{"formula": "IrNb6Si (110)", "sg": "Pm-3, cubic", "xc": "r2SCAN meta-GGA", "vacuum work function [eV]": 4.03}
{"formula": "RhTc3Y2 (10-12)", "sg": "P63/mmc, hexagonal", "xc": "DFT (PBEsol)", "vacuum work function [eV]": 3.47}
{"formula": "N14Sc9Ti4 (20-3)", "sg": "P-1, triclinic", "xc": "r2SCAN meta-GGA", "vacuum work function [eV]": 2.99}
{"formula": "Ca3ReN3", "sg": "Cmcm", "case": "(111) surface", "xc": "r2SCAN meta-GGA", "vacuum work function [eV]": 3.15}
{"formula": "Na4Au2O", "sg": "P4/nmm", "case": "(203) surface", "xc": "r2SCAN meta-GGA", "vacuum work function [eV]": 2.50}
{"formula": "LaPtSi2", "sg": "Cmcm", "case": "(110) surface", "xc": "r2SCAN meta-GGA", "vacuum work function [eV]": 2.93}
{"formula": "Ag3IO6 (201)", "sg": "C2/m, monoclinic", "xc": "r2SCAN meta-GGA", "vacuum work function [eV]": 5.94}
{"formula": "MnRuSn", "sg": "Cmcm", "case": "(130) surface", "xc": "r2SCAN meta-GGA", "vacuum work function [eV]": 4.56}
{"formula": "Ba2Pd", "sg": "P42/mnm", "case": "(100) surface", "xc": "DFT (PBEsol)", "vacuum work function [eV]": 2.11}
{"formula": "Fe5CoB2", "sg": "I-4m2", "case": "(116) surface", "xc": "r2SCAN meta-GGA", "vacuum work function [eV]": 4.54}
{"formula": "Nb2CH2 (010)", "sg": "Fdd2, orthorhombic", "xc": "r2SCAN meta-GGA", "vacuum work function [eV]": 5.11}
{"formula": "Nb8Zr (2-1-11)", "sg": "P-31m, trigonal", "xc": "r2SCAN meta-GGA", "vacuum work function [eV]": 4.46}